Compound & Symmetry & Case & Functional & Remark & Result \\
\hline
orthorhombic ordered Sr$_{0.5}$Ca$_{0.5}$Cl$_{2}$ & Cmmm & - & GGA-PBEsol & - & volume 30 Å³ per atom \\
monoclinic Sb$_{7}$PS$_{12}$ & Pm & - & HSEsol & - & calculated band gap 1.2 eV \\
orthorhombic Cu$_{5}$Ge & Cmmm & neutral antisite Cu on the Ge sublattice, 36-atom simulation cell & AM05 & - & density of states within about 0.4 eV of the Fermi level 0.316 states/eV per atom \\
monoclinic calcium metavanadate (110) surface & C2/c & 14.0 Å slab & GGA-PBEsol & - & ionization potential 6.9 eV \\
Y4Zn3Ga & R-3m & - & GGA-PBEsol & - & bulk modulus 69 GPa \\
monoclinic GaScSr$_{2}$O$_{5}$ & Cm & Zn atom occupying a Ga lattice site, 1-in-4 replacement & r²SCAN & - & lattice constant a 8.237 Å; lattice constant b 15.21 Å; lattice constant c 5.704 Å; mean distance from the doped site to its 4 nearest neighbours 1.953 Å; change in volume per atom 0.319 % \\
La3Ni2N3Sb2 & I4/mmm & - & PBEsol+DMFT & - & largest lasting moment of a d shell in the paramagnet 0.010 μB; largest instantaneous moment of a d shell 0.640 μB; mass enhancement of the quasiparticles 1.011 \\
trigonal AlLiRb$_{2}$F$_{6}$ & P-3m1 & - & HSE & - & volume 15 Å³ per atom \\
rhombohedral AlGa$_{2}$AgSc$_{4}$ & R-3m & neutral vacant Ag site, 32-atom supercell, elemental reference states & GGA-PBEsol & - & formation energy 1.0 eV \\
monoclinic TiIn$_{2}$F$_{6}$ & C2/m & Cl atom occupying a F lattice site (site 1 of 2), 1-in-18 replacement & GGA-PBEsol & - & mean distance from the doped site to its nearest neighbour 2.428 Å; change in volume per atom 3.280 % \\
rhombohedral Ga$_{2}$In$_{2}$BAs$_{5}$ (11-20) surface & R3m & 8.0 Å slab & r²SCAN & - & calculated smallest direct gap 1.250 eV \\
trigonal BiSnSe & P3m1 & Pb atom occupying a Bi lattice site (next to 3 Bi and 3 Se), 1-in-8 replacement & HSE & doubtful: it includes the strain energy of another functional's geometry & substitution energy 0.3 eV \\
thortveitite-type cobalt(II) pyroarsenate (110) surface & - & 14.9 Å slab & r2SCAN+rVV10 & doubtful: the cells may differ in a second way, such as a distortion that only some of them made, so their differences needn't come from the stated change & ionization potential 6.2 eV \\
trigonal Si$_{3}$GeSn$_{2}$ & P3m1 & As atom occupying a Sn lattice site (site 1 of 4), 1-in-12 replacement & DFT-LDA & - & density of states within about 0.4 eV of the Fermi level 0.190 states/eV per atom \\
NiCuC4N4 & - & neutral C-on-N antisite in a sheet, 20-atom cell, from the pure elements & MS-B86bl & doubtful: it includes the strain energy of another functional's geometry & formation energy 3.7 eV \\
Ti3TaC2N2 & R-3m & Zr substituting for Ta, 1 in 4 & GGA-PBEsol & - & substitution energy 0.0 eV \\